DFT results

- trigonal Ag₂SrTe₂ (P3̄m1): DFT-PBEsol enthalpy of formation -0.7 eV/atom